Formula & Space group & Theory & E_f [eV atom⁻¹] & measured \\
\hline
tetragonal intermetallic NaHg & P4/mmm & r²SCAN & -0.25 & NaHg (Cmcm): formation enthalpy -42.6 kJ/mol (298 K) \\
orthorhombic LaSbS & Imm2 & r²SCAN & -1.81 & - \\
cubic cesium thallium chloride (CsTlCl₂) & Fm-3m & r²SCAN+rVV10 & -1.75 & - \\
tetragonal yttrium palladium silicide (YPdSi₃) & I4mm & r²SCAN & -0.61 & - \\
NbPd2Pt & I4/mmm & r²SCAN & -0.54 & - \\
hexagonal cesium lithium telluride (CsLiTe) & P-6m2 & HSE06 & -1.15 & - \\
rhombohedral calcium thorium arsenide (CaThAs₂) & R-3m & HSE06 & -1.53 & - \\
monoclinic magnesium titanium nitride (MgTiN₂) & Cm & r²SCAN & -1.56 & - \\
CeTh2O6 & I4/mmm & r²SCAN+rVV10 & -4.08 & - \\
orthorhombic Mg₂Ti₄C₃O₃ & Pmma & r²SCAN & -1.93 & - \\
cubic intermetallic Sc₂OsIn & Fm-3m & LDA & -0.44 & - \\
tetragonal CsBa₂HfS₄Cl & I4/mcm & r²SCAN+rVV10 & -2.24 & - \\